DFT results

* Mn₂FeWO₆ (P1, No. 1): r²SCAN+U bulk modulus 149 GPa
* Tl2TiO3 (Pnma): r²SCAN+rVV10 shear modulus 16 GPa, Young's modulus 42 GPa
* (3 1 0)-oriented zircon-type LaVO₄ surface: r2SCAN meta-GGA surface energy 0.66 J/m²
* AgAlTe2 (I-42d): full matrix elements in PBEsol, on HSE06's bands electron mobility from full matrix elements 1200 cm²/(V s), hole mobility from full matrix elements 190 cm²/(V s)
* popovite (Cu₅O₂(AsO₄)₂): r²SCAN+U free path beyond which half of the heat is carried at 300 K by the Boltzmann equation in r2SCAN+U 25.1 nm, share of the heat-carrying phonons' scattering that is by four-phonon collisions at 300 K by the Boltzmann equation in r2SCAN+U 21.0 %
* Sr2Mo3O8 (P63mc): r²SCAN+U lattice thermal conductivity along a at 300 K by the Boltzmann equation in r2SCAN+U 3.02 W/(m K), lattice thermal conductivity along b at 300 K by the Boltzmann equation in r2SCAN+U 3.02 W/(m K), lattice thermal conductivity along c at 300 K by the Boltzmann equation in r2SCAN+U 4.18 W/(m K), lattice thermal conductivity in its best direction at 300 K by the Boltzmann equation in r2SCAN+U 4.18 W/(m K), free path beyond which half of the heat is carried at 300 K by the Boltzmann equation in r2SCAN+U 21.3 nm, mean lattice thermal conductivity with one isotope of each element at 300 K by the Boltzmann equation in r2SCAN+U 3.44 W/(m K)
* PdSeS (P212121), temperature: 300: HSE06+D3 lattice thermal conductivity in its best direction at 300 K by the Boltzmann equation in HSE06 25.87 W/(m K), mean lattice thermal conductivity with one isotope of each element at 300 K by the Boltzmann equation in HSE06 18.19 W/(m K), share of the heat-carrying phonons' scattering that is by four-phonon collisions at 300 K by the Boltzmann equation in HSE06 6.7 %, free path beyond which half of the heat is carried at 300 K by the Boltzmann equation in HSE06 112.3 nm, lattice thermal conductivity along a at 300 K by the Boltzmann equation in HSE06 22.32 W/(m K), lattice thermal conductivity along b at 300 K by the Boltzmann equation in HSE06 25.87 W/(m K)
* Sc₄AsSe₂ (Cmcm, No. 63): r2SCAN meta-GGA calculated band gap 0.00 eV